{"compound": "bare Ru(0001)", "system": "reaction Hf(MeCp)2Me(OMe) → C14H19HfO* + H* (by C-H scission; Hf(MeCp)2Me(OMe) = methoxo(methyl)bis(methylcyclopentadienyl)hafnium) at a full inhibitor layer of pyridine (bound by pyridine → pyridine*; 2.5 per nm²), less one molecule per cell,, 1.57 nm² cell", "method": "r2SCAN+rVV10", "remark": "not checked against measurements", "energy of the adsorbed products relative to the separated reactants [eV]": -2.15}
{"compound": "surface decomposition of SiCl2F* to SiCl2* + F* on the Si termination of Mo5Si3(110)", "method": "r2SCAN+rVV10//rev-vdW-DF2", "remark": "not checked against measurements", "reaction energy with each species adsorbed separately [eV]": 0.01}
{"compound": "the reaction CHOH* → CH* + OH* on Mo(321)", "method": "RPBE//rev-vdW-DF2", "remark": "not checked against measurements", "reaction energy with each species adsorbed separately [eV]": -2.33}
{"compound": "the reaction CHNH* → HCN* + H* on Co/Si-terminated CoSi(100)", "method": "optB88-vdW//rev-vdW-DF2", "remark": "not checked against measurements", "reaction energy with each species adsorbed separately [eV]": 0.56}
{"compound": "reaction Rh(hfac)(CO)2* → Rh(hfac)(CO)* + CO* on Rh(111)", "system": "hfac: hexafluoroacetylacetonate", "method": "RPBE//rev-vdW-DF2", "remark": "this method puts whole depositions too far uphill", "reaction energy with each species adsorbed separately [eV]": -0.15}
{"compound": "Ti(NH)Br4* → Ti(HBr)NBr3* on N/Ti-terminated TiN(100)", "method": "r2SCAN+rVV10//rev-vdW-DF2", "remark": "this method puts whole depositions too far uphill", "reaction energy with each species adsorbed separately [eV]": 1.50}
{"compound": "otherwise clean Si(001) 2×1 surface with one C atom in the nearest equivalent outermost-layer site not bonded to the site", "system": "reaction H* + H* → H2(g) (recombinative desorption) at the two atoms of one dimer (Si-H and Si-H), cell cross-section 2.36 nm² parallel to the surface", "method": "rev-vdW-DF2//r2SCAN+rVV10", "remark": "not checked against measurements", "reaction energy with products at infinite separation [eV]": 1.86, "reaction energy ΔE before by-product desorption, products adsorbed [eV]": 1.79, "desorption energy E_des (gaseous product) [eV]": 0.06}
{"compound": "surface decomposition of CNH* to CN* + H* on the Al termination of Al3Ta(110)", "method": "rev-vdW-DF2", "remark": "not checked against measurements", "reaction energy with each species adsorbed separately [eV]": 0.03}
{"compound": "a-HfO2 slab with 6.7 surface OH per nm²", "system": "reaction O-H* + Hf(MeCp)2Me(OMe) → O-Hf(MeCp)2(OMe)* + CH4 (Hf(MeCp)2Me(OMe) = methoxo(methyl)bis(methylcyclopentadienyl)hafnium) at a full inhibitor layer of acetylacetone (enol) (bound by Hacac + OH* → C5H7O2* + H2O; 3.3 per nm²), less one molecule per cell,, cell footprint 1.19 nm²", "method": "rev-vdW-DF2//r2SCAN+rVV10", "remark": "not checked against measurements; one patch of a glass that a learned potential made; the separated products may be too high", "ΔE, separated reactants → separated products [eV]": -0.97}
{"compound": "otherwise H-saturated Si(001)(2×1) containing rebonded SB steps", "system": "reaction CH3* + H* → CH4(g) (recombinative desorption) at two neighbouring rebonded atoms at a step's foot (Ge-CH3 and Ge-H), cell cross-section 4.73 nm² parallel to the surface", "method": "rev-vdW-DF2//r2SCAN+rVV10", "remark": "not checked against measurements; a state with two lone dangling bonds may have a lower, spin-polarized form", "reaction energy with products at infinite separation [eV]": 1.19, "reaction energy ΔE before by-product desorption, products adsorbed [eV]": 1.06, "desorption energy E_des (gaseous product) [eV]": 0.13}
{"compound": "a-SiO2 slab with 4.1 surface OH per nm²", "system": "reaction O-H* + Zr(NMe2)4 → O-Zr(NMe2)3* + HNMe2 (Zr(NMe2)4 = tetrakis(dimethylamido)zirconium) at a full inhibitor layer of (dimethylamino)trimethylsilane (bound by SiMe3(NMe2) + H* → SiC3H9* + C2H7N; 2.8 per nm²), less one molecule per cell,, cell footprint 1.45 nm²", "method": "r2SCAN+rVV10", "remark": "not checked against measurements; one patch of a glass that a learned potential made; the slab has a lower form", "energy of the adsorbed products relative to the separated reactants [eV]": -1.85, "ΔE, separated reactants → separated products [eV]": -0.97}
{"compound": "Si(100)-(2×1), with one F on each dimer atom", "system": "etch step (*Si)2(*SiF)Si• + F2(g) → (*Si)2(*SiF)SiF + F(g) (the dangling bond taking F from F2), 1.18 nm² cell", "method": "RPBE//r2SCAN+rVV10", "remark": "not checked against measurements; other bonds change too; the path was followed in a higher electronic state", "energy change from the separated reactants to the products as adsorbed, desorption not included [eV]": -6.85, "desorption energy of the product molecule [eV]": 3.32}
{"compound": "the reaction CHNH2* → NH2* + CH* on Si-terminated PtSi(011) (axes b < a < c)", "method": "rev-vdW-DF2", "remark": "not checked against measurements; the surface itself rearranges", "reaction energy with each species adsorbed separately [eV]": -0.07}
{"compound": "BPSG with an atomic ratio B:P:Si = 3:2:14 (modeled as Si28B6P4O75)", "system": "reaction Si-O + HF → Si-F + H-O of one molecule with one Si-O bond, single typical site: bond length 1.62 Å, Si under attack with 4 O neighbors, departing O with 2 Si neighbors and a bond angle of 143°", "method": "r2SCAN+rVV10", "remark": "this method missed its lab check on reaction energies; the glass is a bond-switching model", "reaction energy relative to the gas-phase molecule and the pristine glass (negative = exothermic) [eV]": -0.09}
{"compound": "reaction CCCHCHCC* → CHCHCC* + C2* on Si/Ti-terminated C54-TiSi2(131) (axes a < b < c)", "method": "RPBE//rev-vdW-DF2", "remark": "not checked against measurements", "reaction energy with each species adsorbed separately [eV]": 0.11}
{"compound": "NH2/NH-terminated amorphous Si3N4 (4.3 NH2/nm², 4.3 NH/nm²)", "system": "reaction [C2H3O2]* + MoCl5 → Cl* + [C2H3O2]MoCl4 at a full inhibitor layer of acetic acid (bound by AcOH + NH2* → C2H3O2* + NH3; 4.3 per nm²), less one molecule per cell,, cell footprint 1.16 nm²", "method": "r2SCAN+rVV10", "remark": "not checked against measurements; its edge-sharing tetrahedra may be unusually reactive; its electronic state is in doubt; one patch of a glass that a learned potential made; the slab has a lower form", "energy of the adsorbed products relative to the separated reactants [eV]": -0.28}
{"compound": "decomposition of surface-bound Ir(CH3C(O)CC(CH3)O) to adsorbed Ir and adsorbed CH3C(O)CC(CH3)O on iridium (211)", "method": "r2SCAN+rVV10//rev-vdW-DF2", "remark": "this method puts whole depositions too far uphill", "reaction energy with each species adsorbed separately [eV]": -0.13}
{"compound": "C2H6_ad → 2 CH3_ad on Al/Rh-terminated RhAl(110)", "method": "rev-vdW-DF2", "remark": "not checked against measurements", "reaction energy with each species adsorbed separately [eV]": 0.60}
{"compound": "the reaction Al(N(CH3)3)* → Al* + N(CH3)3* on Al/Ir-terminated IrAl(110)", "method": "rev-vdW-DF2", "remark": "this method puts whole depositions too far uphill", "reaction energy with each species adsorbed separately [eV]": 0.47}
{"compound": "reaction SiCl2I2(a) → SiClI2(a) + Cl(a) on δ-Ni2Si(100), Ni termination, b < a < c axis convention", "method": "rev-vdW-DF2", "remark": "not checked against measurements; a bond is so stretched that an adsorbate may be little more than its pieces", "reaction energy with each species adsorbed separately [eV]": -1.59}
{"compound": "reaction SiCl2OH* → SiCl2* + OH* on Mo/Si-terminated tetragonal MoSi2(110)", "method": "r2SCAN+rVV10//rev-vdW-DF2", "remark": "not checked against measurements", "reaction energy with each species adsorbed separately [eV]": 0.49}
{"compound": "GaN(0001), with OH on three in four of the top Ga atoms and H2O on the rest", "system": "reaction O-H* + MoO2Cl2 → O-MoO2Cl* + HCl (first ligand exchange), cell cross-section 1.05 nm² parallel to the surface", "method": "rev-vdW-DF2//r2SCAN+rVV10", "remark": "not checked against measurements; the polar slab has an unscreened field", "energy of the separated products relative to the separated reactants, at the best site found [eV]": -0.65}
{"compound": "Ni(C2H4)Cl* → NiCl* + C2H4* on Al/Ni-terminated NiAl(110)", "method": "rev-vdW-DF2", "remark": "this method puts whole depositions too far uphill", "reaction energy with each species adsorbed separately [eV]": 0.71}
{"compound": "reaction Mo(CH3NCH2)(N(CH3)2)* → Mo(N(CH3)2)* + CH3NCH2* on Si-terminated Mo3Si(110)", "method": "optB88-vdW//rev-vdW-DF2", "remark": "this method puts whole depositions too far uphill", "reaction energy with each species adsorbed separately [eV]": 0.56}